{"compound": "SrBi₂O₄", "space_group": "C2/m", "system": "+2% axial strain in the [001] direction", "method": "HSE06+D3(BJ)", "calculated E_g [eV]": 3.75}
{"compound": "fergusonite LuNbO4", "space_group": "C2/c", "method": "HLE17", "calculated E_g [eV]": 3.84}
{"compound": "Mg₃SSe₂", "space_group": "Immm", "system": "biaxially strained by +2% in the (001) plane", "method": "HSE06", "calculated E_g [eV]": 2.82}
{"compound": "Pb2SiS4", "space_group": "Ama2", "method": "HSE06", "calculated E_g [eV]": 2.61}